formula & space group & theory & remark & electron effective mass [m_e] \\
\hline
MgHgSi$_{2}$P$_{4}$ & I$\bar{4}$ & PBEsol & - & 0.27 \\
LaPtSb & F$\bar{4}$3m & LDA & - & 0.04 \\
Cs$_{2}$Li$_{2}$SSe & P4mm & WC & doubtful & 0.60 \\
HfZr2Se5S & Cm & r2SCAN+D3(BJ) & doubtful & 0.54 \\
Li$_{3}$POSe$_{3}$ & Cm & PBEsol & - & 0.82 \\
Ca2GaSbO6 & C2/m & r2SCAN & - & 0.41 \\
Al$_{4}$P$_{3}$N & R3m & rev-vdW-DF2 & - & 0.19 \\
Ba$_{2}$AgAuO$_{4}$ & C2/m & OFR2 & - & 0.65 \\